Computed values

We ran rev-vdW-DF2 on CH$_{3}$CCHCCH$_{2}$(ads) on CoSi$_{2}$(110) with Co/Si termination and found that its total net Bader charge summed over the adsorbate atoms is -2.02 e, its work function change upon adsorption at one adsorbate per 1.21 nm² is -0.58 eV and its wavenumber of the stiffest harmonic adsorbate mode is 3002 cm⁻¹.

We ran scalar-relativistic Hartree-Fock on the isolated neutral Ca–Sr diatomic system (pair energy minus the sum of the isolated-atom energies, lowest state found) (remark: not checked against measurements) and found that its interaction potential at an internuclear distance of 1.2 Å is 74.27 eV, its interaction potential at an internuclear distance of 1.3 Å is 53.57 eV, its interaction potential at an internuclear distance of 1.4 Å is 39.46 eV, its interaction potential at an internuclear distance of 1.5 Å is 29.44 eV, its interaction potential at an internuclear distance of 1.6 Å is 22.21 eV and its interaction potential at an internuclear distance of 1.8 Å is 13.12 eV.